Calculated properties

At the DFT-LDA level, Ag_Pd in Co₃Pd [Pmm2] (1/8 substitution) shows a density of states within about 0.4 eV of the Fermi level of 0.948 states/eV per atom, a spin polarisation near the Fermi level of -56.93 %, a net spin moment of the cell of 42.04 μB and a largest spin moment on one atom of 1.722 μB.

At the DFT (PBEsol) level, Se_N (next to 4 Hf and 2 Nb) in Hf₃N₄Nb [Pm3̄m] (12.5% Se substitution) shows a density of states within about 0.4 eV of the Fermi level of 0.404 states/eV per atom.

According to DFT (PBEsol), S_Br in vacancy-ordered double perovskite Br₆K₂Os (1/24 substitution) has a density of states within about 0.4 eV of the Fermi level of 0.440 states/eV per atom, a spin polarisation near the Fermi level of -53.17 %, a net spin moment of the cell of 4.997 μB and a largest spin moment on one atom of 1.393 μB.

At the DFT-LDA level, a neutral P vacancy in NbSiP [P4/nmm] (24-atom cell) shows a density of states within about 0.4 eV of the Fermi level of 0.280 states/eV per atom.

At the optB88-vdW level, MoNbSe₈W₂ [P3m1] shows a density of states within about 0.4 eV of the Fermi level of 0.217 states/eV per atom.

At the PBE+rVV10L level, Bi_Sn in ordered Sn₀.₅Ge₀.₅Se₂ [P3̄m1] (1/4 substitution) shows a density of states within about 0.4 eV of the Fermi level of 0.361 states/eV per atom.

According to DFT (PBEsol), GeSiTa [Cm] has a density of states within about 0.4 eV of the Fermi level of 0.284 states/eV per atom.

At the DFT-LDA level, neutral Hᵢ in CGe₃Si₄ [Amm2] (32-atom host supercell) shows a density of states within about 0.4 eV of the Fermi level of 0.131 states/eV per atom.